Task: estimate the LAK result for the (100) surface of MgZn2S3 (space group Cmc21) (11.6 Å film).
Answer: ionization energy 6.88 eV

Task: estimate the HISS result for a (110)-oriented surface of rubidium potassium cobalt hydride Rb2KCoH6 (space group Fm-3m) (8.8 Å thick layer).
Answer: ionization energy 5.27 eV

Q: What does HISS give for a film with its surfaces parallel to the (10-11) planes of SiO2 (approx. thickness 14 Å, S instead of the outermost O)?
A: The ionization energy is 7.65 eV.

Q: What does r²SCAN give for ordered Cd0.8Zn0.2S0.8Se0.2 (010) (space group Imm2) (8.1 Å thick layer)?
A: The ionization energy is 6.06 eV.